DFT results

- α-cristobalite SiO2(101) with 2.4 OSiMe3 and 2.4 OH per nm², surface C atom (bonded to 2 H and Si, and to C of the adsorbate; 0.3 Å below the adsorbate-free surface's top heavy atom) beside reacted CF2 (turned into CHF2 (with H from the slab, on C)), coverage 0.61 per nm²: r2SCAN+rVV10 (remark: one of several forms of this termination; other products may be lower) bond length C-H 1.09 Å, bond length C-Si 1.89 Å, bond length C-C (to the adsorbate) 1.50 Å